Simulation summary

crystal  space group  functional  remark  result
BiSr2SbSe5  Cmc21  r²SCAN+rVV10  -  E_hull 89 meV per atom; E_coh per atom 3.71 eV/atom; crystal density 5.74 g/cc; formation energy per atom including spin-orbit coupling -1.150 eV/atom
Sn5Co6Y3  Immm  r²SCAN  -  N(E_F) with SOC 0.64 per eV per atom
antiperovskite IrMn3N  -  r²SCAN  -  maximum spin moment within an atomic sphere 3.18 μ_B
Sc4SnTe3  I4/mmm  r²SCAN+rVV10  -  interband ε_2 at 3 eV 8.7; interband ε_2 at 5 eV 7.9
Hf4MgS8  C2/m  r²SCAN  -  energy width ΔE of the hyperbolic window 1.10 eV; average interband ε₂ between 800 and 2500 nm 0.52
Cu2NaSbCl6  R-3  r²SCAN+rVV10  -  m_e* (∥ ab) 0.62 m_0; electron effective mass along c 6.7 m_0
Ni4La2GeP3  P-4m2  r²SCAN  -  (ρλ)_max (worst transport axis) 27.5 ×10⁻¹⁶ Ω m²
Ba8CaAu4  C2/m  r²SCAN  -  E_form -0.49 eV/atom
Al2Cu4ZrSr  P-6m2  r²SCAN  -  average interband ε₂ between 800 and 2500 nm 26
CuZr4Ge  P4/mcc  r²SCAN  -  interband ε_2 at 3 eV 12; interband ε_2 at 5 eV 9.0
UCs2Br5Cl  I4mm  r²SCAN+U shifted to the HSE06 gap  -  index of refraction at 589 nm for light polarized perpendicular to the c-axis 1.80; index of refraction for c-polarized light (589 nm) 1.79
AlZnSc  P63/mmc  r²SCAN  -  magnitude of C_Q(Zn) 12.9 MHz; highest Zn NQR frequency 3.87 MHz; main component V_zz of the EFG tensor at Al 2.76 ×10²¹ V/m²; η_Q(Al) 0.00; magnitude of C_Q(Al) 9.77 MHz; highest Al NQR frequency 2.93 MHz
UNpO4  R-3m  r²SCAN+U  -  m_e* (∥ ab) 3.0 m_0; electron effective mass along c 11 m_0
Co3ScB  Pm-3m  r²SCAN  -  volume-normalized absorption cross section of a small nanosphere in water (400–700 nm) 13 μm²/μm³; volume-normalized absorption cross section of a small nanosphere in water (700–1350 nm) 3.3 μm²/μm³
Ca2Pt4SnSb3  P-4m2  r²SCAN  -  interband ε_2 at 0.5 eV 48; interband ε_2 at 0.75 eV 33; interband ε_2 at 1 eV 23; interband ε_2 at 1.25 eV 17; interband ε_2 at 1.5 eV 17; interband ε_2 at 2 eV 11
Al5Ni2Sc  I4/mmm  r²SCAN  -  (ρλ)_max (worst transport axis) 19.7 ×10⁻¹⁶ Ω m²
Cu2ScGe2  I4/mmm  r²SCAN  -  magnitude of C_Q(Cu) 1.59 MHz; highest Cu NQR frequency 0.795 MHz; main component V_zz of the EFG tensor at Ge 3.87 ×10²¹ V/m²; η_Q(Ge) 0.00; magnitude of C_Q(Ge) 18.3 MHz; highest Ge NQR frequency 3.05 MHz
AmYbBa2O6  C2/m  r²SCAN  -  Am 6d orbital occupancy per atom 1.6; occupied Am 6d band centre relative to the VBM -3.23 eV; Am 5f orbital occupancy per atom 5.8; occupied Am 5f band centre relative to the VBM -1.23 eV; O 2p orbital occupancy per atom 4.9; occupied O 2p band centre relative to the VBM -2.30 eV
Sn3MgBa3  C2/m  r²SCAN  metallic, and in good metals electrons carry most of the heat  bulk/shear modulus ratio 1.52; speed of sound (longitudinal) 3.41 km/s; v_t 2.02 km/s; average acoustic velocity 2.23 km/s; θ_Debye 200 K; minimum lattice thermal conductivity κ_min 0.37 W/mK
ZrZnLa2O6  R-3  r²SCAN shifted to the HSE06 gap  -  n(0) 2.06; high-frequency dielectric constant ε_∞ 4.23; refractive index at 589 nm 2.09; zero-frequency electronic birefringence Δn(0) 0.091; Δn(589 nm) 0.095; Abbe number (ν_d) 42
Al3Ru4Si  P4/mmm  r²SCAN  -  ω_p 6.74 eV; RMS Fermi velocity 5.95 ×10⁵ m/s; ρλ 7.51 ×10⁻¹⁶ Ω m²; minimum unscreened plasma frequency 5.42 eV; largest principal value of ω_p 7.31 eV; resistivity–mean free path product along the best axis 6.65 ×10⁻¹⁶ Ω m²
PdTe2O5  C2/c  r²SCAN+rVV10  -  average Pd Bader charge 0.99 e; average Te Bader charge 2.43 e; average O Bader charge -1.17 e
NpTlRb2O6  I4/mmm  HSE06  -  theoretical band-gap energy 3.04 eV
InLaGe  Cmcm  r²SCAN  -  (ρλ)_max (worst transport axis) 41.2 ×10⁻¹⁶ Ω m²